Calculations on an O vacancy in amorphous In-Ga-Zn oxide (In:Ga:Zn = 1:3:6) (154-atom sample no. 5) with r²SCAN + transition-state theory (remark: a learned potential made the glass; not checked against measurements) yield a log10 of the diffusivity's Arrhenius prefactor in cm²/s (charge +2, 100 to 400 °C) of -1.0.